Formula	System	Method	Remark	Energy relative to the polar orthorhombic Pca2_1 phase [meV per formula unit]
monoclinic ZrO2 (P21/c) alloyed with Sc and V at 3.12% and 3.12% of the metal sites, respectively	fully relaxed Zr30ScVO64 supercell, one special quasi-random structure	HSE06 on r2SCAN+rVV10 geometries	not checked against measurements	-57.7
antipolar orthorhombic (Pbca) HfO2 with Pr on 12.5% of the cation sites and compensating vacancies on 3.12% of the O sites	stress-free, one quasi-random Hf28Pr4O62 cell	DFT (PBEsol)	not checked against measurements; the polar phase is strongly distorted	-1.5
Mg,W co-doped antipolar orthorhombic Pbca ZrO2 with 6.25% Mg and 6.25% W on the cation sites	fully relaxed Zr28Mg2W2O64 supercell, one special quasi-random structure	r2SCAN+rVV10	not checked against measurements	-7.7
tetragonal Hf0.5Zr0.5O2:Y,W (P42/nmc, 12.5% Y and 6.25% W relative to all cations)	fully relaxed Hf13Zr13Y4W2O64 supercell, one special quasi-random structure	r2SCAN+rVV10	this method missed its lab check; the tetragonal cell is distorted, and is tetragonal only on average	-10.3
tetragonal (P42/nmc) phase of HfO2 with cation-site Gd on 6.25% of cation sites and anion-site F on 3.12% of anion sites	fully relaxed Hf30Gd2O62F2 supercell, one special quasi-random structure	DFT (r2SCAN)	the same calculation in r2SCAN+rVV10 missed its lab check	68.0
O-deficient, Sc-doped monoclinic Hf0.25Zr0.75O2 (P21/c), 6.25% of cation sites holding Sc and 1.56% of O sites empty for charge neutrality	fully relaxed Zr23Hf7Sc2O63 supercell, one special quasi-random structure	DFT (PBEsol)	not checked against measurements	-54.6
monoclinic (P21/c) Hf0.5Zr0.5O2 with Sc on 6.25% of the cation sites and Cl on 3.12% of the anion sites	stress-free, one quasi-random Hf15Zr15Sc2O62Cl2 cell	HSE06 on r2SCAN+rVV10 geometries	not checked against measurements	-65.5
tetragonal (P42/nmc) HfO2 with Sr on 6.25% of the cation sites and Nb on 12.5% of the cation sites	stress-free, one quasi-random Hf26Nb4Sr2O64 cell	r2SCAN+rVV10	this method missed its lab check; the tetragonal cell is distorted, and is tetragonal only on average	25.9